First-principles data

According to GGA-PBEsol, SrPt2GaGe [P4/nmm] (remark: without LO-TO splitting) has a top zone-centre optical mode of 216 cm-1.

At the EAM (force field) level, Al2CoNi2 [I4/mmm] (remark: doubtful: it relaxed to a cell whose proportions differ from the given one's by over 8%; without LO-TO splitting) shows a top zone-centre optical mode of 413 cm-1.

According to GGA-PBEsol, Pb5STe4 [C2/m] (remark: without LO-TO splitting) has a top zone-centre optical mode of 158 cm-1.

At the SevenNet-0 (machine-learned potential) level, Sr2Ti2AsSbOF2 [I4mm] (remark: without LO-TO splitting) shows a top zone-centre optical mode of 283 cm-1.

At the SevenNet-0 (machine-learned potential) level, Cu2GeS3 (copper germanium sulphide) [Cmc2_1] (remark: without LO-TO splitting) shows a top zone-centre optical mode of 358 cm-1.

At the GGA-PBEsol level, AuIn2NiPd [P3m1] (remark: without LO-TO splitting) shows a top zone-centre optical mode of 228 cm-1.

According to GGA-PBEsol, Ca2MnBiO6 [C2/m] (remark: not the ground state; without LO-TO splitting) has a top zone-centre optical mode of 558 cm-1.

According to GGA-PBEsol, CdZn4SeTe4 [R3m] (remark: without LO-TO splitting) has a top zone-centre optical mode of 219 cm-1.

According to rVV10, GaRhSe3 [P2_1/m] (remark: without LO-TO splitting) has a top zone-centre optical mode of 263 cm-1.

According to PET-MAD-S 1.6 (machine-learned potential), MgY3Ir3Zn2 [Amm2] (remark: without LO-TO splitting) has a top zone-centre optical mode of 290 cm-1.

According to MACE-MPA-0 (machine-learned potential), Au2In2Sn [P-3m1] (remark: without LO-TO splitting) has a top zone-centre optical mode of 121 cm-1.

At the PET-MAD-S 1.6 (machine-learned potential) level, Ag2AlCu [P4mm] (remark: doubtful: it relaxed to a cell whose proportions differ from the given one's by over 8%; without LO-TO splitting) shows a top zone-centre optical mode of 265 cm-1.

According to GGA-PBEsol, MoInO4 [P21/c] (remark: without LO-TO splitting) has a top zone-centre optical mode of 697 cm-1.

At the MACE-MPA-0 (machine-learned potential) level, Fe2CoGe [F-43m] (remark: without LO-TO splitting) shows a top zone-centre optical mode of 239 cm-1.

According to MACE-MPA-0 (machine-learned potential), Cu4Ni2Y [I4/mmm] (remark: without LO-TO splitting) has a top zone-centre optical mode of 240 cm-1.

According to SevenNet-l3i5 (machine-learned potential), AgCuF3 [Pnma] (remark: without LO-TO splitting) has a top zone-centre optical mode of 326 cm-1.